Simulation summary

We ran DFT (r2SCAN) on Cs₃Bi₃Te₂SSe₃ (Cm) and found that its average bond length from Cs to its 6 closest atoms is 3.670 Å. When Cs2ThPbS4 (P2/m) is calculated with DFT (r2SCAN), the average bond length from Cs to its 6 closest atoms is 3.536 Å.